DFT results

Within r2SCAN ΔSCF on r2SCAN+rVV10 geometries, a surface F atom (bonded to 2 Al; 0.2 Å above the adsorbate-free surface's top heavy atom) beside reacted BCl3 (split into BCl2 (on O) and Cl (on Al)) on amorphous Al<sub>2</sub>O<sub>3</sub> bearing 7.2 fluorine atoms per square nanometer (coverage = 0.90/nm2) (remark: its lab check passed, but had no case like this; one small patch, and a learned potential made the glass; the surface is metastable, as it has a lower form; other products may be lower) is found to have a BE(F 1s) relative to E<sub>vac</sub> of the surface prior to adsorption (single-line experimental calibration) of 693.03 eV. An F atom (bonded to 3 Hf of the surface) of reacted NF3 (split into FN (on O) and 2 × F (on Hf)) on (-111)-oriented monoclinic HfO<sub>2</sub> after surface hydroxylation (2.3 × 10¹⁴ terminal and 2.3 × 10¹⁴ bridging OH groups/cm²) (coverage = 0.76/nm2) was studied in PBEsol ΔSCF on r2SCAN+rVV10 geometries (remark: its lab check passed, but had no case like this; other products may be lower), where its BE(F 1s) relative to E<sub>vac</sub> of the surface prior to adsorption (single-line experimental calibration) equals 690.55 eV. An F atom (in F5W; bonded to W; one of 5 alike) of reacted WF6 (split into CH3F5W (with CH3 from the slab, with no bond to the surface) and F (on Si)) on α-cristobalite SiO<sub>2</sub>(101) slab with 4.9 Si-bound CH<sub>3</sub> per nm² of surface (coverage = 0.61/nm2) was studied in HSE06 ΔSCF on r2SCAN+rVV10 geometries (remark: its lab check passed, but had no case like this; other products may be lower), where its BE(F 1s) relative to E<sub>vac</sub> of the surface prior to adsorption (single-line experimental calibration) equals 691.30 eV. An F atom (in F4H2NW; bonded to W; accepting an H bond from N; one of 3 alike) of the adsorbed product of the step N-WF5* + NH3 → N-WF4(NH2)* + HF (earlier: WF6 binds at N-H and loses F as HF) on β-Si3N4(0001) with 6.0 NH2 and 6.0 NH per nm² (coverage 0.67 per nm²) was studied in r2SCAN ΔSCF on r2SCAN+rVV10 geometries (remark: its lab check passed, but had no case like this; the product may have lower forms), where its BE(F 1s) relative to E<sub>vac</sub> of the surface prior to adsorption (single-line experimental calibration) equals 688.20 eV. An F atom (bonded to Ga of the surface; F-surface Ga 1.74 Å) of reacted XeF2 (split into Xe (on Zn) and 2 × F (on Ga)) on pristine surface of amorphous InGaZnO<sub>4</sub> (coverage = 0.86/nm2) was studied in r2SCAN ΔSCF on r2SCAN+rVV10 geometries (remark: its lab check passed, but had no case like this; one small patch, and a learned potential made the glass; other products may be lower), where its BE(F 1s) relative to E<sub>vac</sub> of the surface prior to adsorption (single-line experimental calibration) equals 690.21 eV. An F atom (bonded to Si of the surface; one of 2 alike) of reacted SF6 (split into F4S (with no bond to the surface) and 2 × F (on Si)) on Si(100)-(2×1) with one OH and one H coadsorbed on each dimer in a non-alternating arrangement along the row (coverage = 0.85/nm2) was studied in r2SCAN ΔSCF on r2SCAN+rVV10 geometries (remark: its lab check passed, but had no case like this; other products may be lower), where its BE(F 1s) relative to E<sub>vac</sub> of the surface prior to adsorption (single-line experimental calibration) equals 690.16 eV. An F atom (in F5Mo; bonded to Mo, and to Ir of the surface; one of 2 alike) of the adsorbed product of the step MoF6 → MoF5* + F* on uncovered (111) face of iridium (coverage = 0.98/nm2) was studied in PBEsol ΔSCF on r2SCAN+rVV10 geometries (remark: its lab check passed, but had no case like this; the product may have lower forms), where its F 1s core-level binding energy (CLBE, Fermi-level reference, aligned to one measured peak) equals 683.16 eV. An F atom (in C2F3O; bonded to C; one of 3 alike) of reacted CF3COOH (split into OH (on Si) and C2F3O (on Ni and Si)) on bare, unpassivated NiSi(010) (space group No. 62, Pnma setting, b shortest) (coverage = 0.89/nm2) was studied in r2SCAN ΔSCF on r2SCAN+rVV10 geometries (remark: its lab check passed, but had no case like this; the thin slab distorts; the surface is metastable, as it has a lower form; other products may be lower), where its F 1s core-level binding energy (CLBE, Fermi-level reference, aligned to one measured peak) equals 686.75 eV. A surface F atom (bonded to 3 Zr; 1.5 Å below the surface's top heavy atom; one of 3 alike) of fluorinated monoclinic ZrO2(-111), with 18.0 F per nm² was studied in HSE06 ΔSCF on r2SCAN+rVV10 geometries (remark: its lab check passed, but had no case like this; the surface is metastable, as it has a lower form), where its F 1s XPS binding energy on the vacuum scale with single-line experimental calibration equals 693.58 eV. An F atom (bonded to Al and Ru of the surface) of reacted CF (split into C (on Al and Ru) and F (on Al and Ru)) on pristine RuAl(110) (coverage = 1.00/nm2) was studied in r2SCAN ΔSCF on r2SCAN+rVV10 geometries (remark: its lab check passed, but had no case like this; other products may be lower), where its F 1s core-level binding energy (CLBE, Fermi-level reference, aligned to one measured peak) equals 684.21 eV. An F atom (bonded to C; one of 6 alike) of intact adsorbed hexafluoroacetylacetone (enol) on pristine TiN(100) (coverage = 0.86/nm2) was studied in RPBE ΔSCF on r2SCAN+rVV10 geometries (remark: its lab check passed, but had no case like this; at best metastable, as a reacted form is lower), where its F 1s core-level binding energy (CLBE, Fermi-level reference, aligned to one measured peak) equals 687.95 eV. Within r2SCAN ΔSCF on r2SCAN+rVV10 geometries, an F atom (bonded to 3 Rh of the surface; one of 2 alike) of reacted ClF3 (split into Cl (on Rh) and 3 × F (on Rh)) on uncovered (111) face of rhodium (coverage = 1.01/nm2) (remark: its lab check passed, but had no case like this; other products may be lower) is found to have a F 1s core-level binding energy (CLBE, Fermi-level reference, aligned to one measured peak) of 682.62 eV.